Simulation summary

[r2SCAN meta-GGA] orthorhombic BaCu2Ga3 (Cmcm): cell volume per atom = 18.6 Å^3/atom
[r2SCAN meta-GGA] tetragonal CsRb2Ga9 (I-4m2): cell volume per atom = 25.1 Å^3/atom
[r2SCAN+rVV10] triclinic Ba2Te2S5 (P-1): distance to the convex hull = 82 meV/atom, cohesive energy per atom = 3.86 eV per atom, crystallographic density D_x = 4.23 g/cc, ΔH_f (incl. SOC) = -1.094 eV per atom
[r2SCAN+rVV10] orthorhombic RbTlMoS4 (Cmcm): S 3p orbital occupancy per atom = 4.5, DOS-weighted average of E − E_VBM over occupied S 3p states = -2.32 eV
[r2SCAN+rVV10] monoclinic C6H8MnO4 (C2/c): magnetic moment per atom = 0.00 μB per atom
[r2SCAN meta-GGA] tetragonal SrMgInSn2 (I-4m2): stiffness coefficient c11 = 70.6 GPa, stiffness coefficient c12 = 21.5 GPa, stiffness coefficient c13 = 32.2 GPa, stiffness coefficient c33 = 62.3 GPa, stiffness coefficient c44 = 3.3 GPa, stiffness coefficient c66 = 15.2 GPa
[r2SCAN meta-GGA] monoclinic Pt2AlSn (P21/m): V_zz(Al) = -2.59 ×10²¹ V/m², Al quadrupolar asymmetry parameter η_Q = 0.67, magnitude of the Al quadrupole coupling constant = 9.19 MHz, highest ν_NQR(Al) = 2.57 MHz, V_zz(Sn) = 7.88 ×10²¹ V/m², Sn quadrupolar asymmetry parameter η_Q = 0.77
[r2SCAN meta-GGA] MgTaRu2 (P4/mmm): lightness in the CIE L*a*b* color space = 77, CIE 1976 a* coordinate = -1, b* = -3, C*_ab = 3
[r2SCAN meta-GGA] Na3NpZr2S6 (C2/m): DOS at the Fermi level = 0.35 per eV per atom
[r2SCAN meta-GGA] monoclinic Ca2Ag2Al (C2/m): bare Drude plasma energy = 3.66 eV, lowest principal unscreened plasma frequency = 2.92 eV, lowest plasmon frequency = 10.84 eV, −ε_1/ε_2 at 633 nm = 0.98, absorptance averaged over the solar spectrum in the opaque limit = 29 %, VLT (10 nm film) = 37 %
[HSE06 hybrid DFT] triclinic SrLaFeVO6 (P1): computed band gap = 2.41 eV
[r2SCAN meta-GGA] orthorhombic Gd2TeO6 (P212121): shear modulus G = 62.0 GPa, elastic modulus (E) = 162 GPa, Poisson coefficient = 0.30, crystallographic density D_x = 7.26 g/cc, hydrostatic bulk modulus = 137 GPa, A_U = 0.06